Density: calculated and measured

### scheelite-type NaBiMo2O8 (I-4)
| source | value | notes |
|---|---|---|
| r²SCAN+rVV10 | 5.89 g/cm³ | calculated |
| DFT (r2SCAN) | 5.79 g/cm³ | calculated |
| r²SCANh | 5.83 g/cm³ | calculated |
| experiment | 5.713 g/cm³ | scheelite-type, single crystal, calculated from X-ray cell |

### Al5O7(OH) (P63mc)
| source | value | notes |
|---|---|---|
| hybrid DFT (HSE06) | 3.72 g/cm³ | calculated |
| DFT (r2SCAN) | 3.71 g/cm³ | calculated |
| experiment | 3720 kg/m³, or 3.72 g/cm³ | tohdite, 298 K |

### full-Heusler Ni2ZrSn
| source | value | notes |
|---|---|---|
| DFT (PBEsol) | 8.995 g/cm³ | calculated |
| DFT (r2SCAN) | 8.85 g/cm³ | calculated |
| DFT (PBE) | 8.63 g/cm³ | calculated |
| r²SCAN+rVV10 | 8.94 g/cm³ | calculated |
| experiment | 8.82 g/cm³ | MnCu2Al type (Heusler), X-ray density, X-ray powder diffraction |

### ScAlO3 perovskite (Pnma)
| source | value | notes |
|---|---|---|
| DFT (PBE) | 4.169 g/cm³ | calculated |
| hybrid DFT (HSE06) | 4.306 g/cm³ | calculated |
| DFT (PBEsol) | 4.294 g/cm³ | calculated |
| r²SCANh | 4.32 g/cm³ | calculated |
| r²SCAN+rVV10 | 4.32 g/cm³ | calculated |
| PBE0 | 4.31 g/cm³ | calculated |
| HSEsol | 4.39 g/cm³ | calculated |
| DFT (r2SCAN) | 4.29 g/cm³ | calculated |
| experiment | 4.28 g/cm³ | perovskite |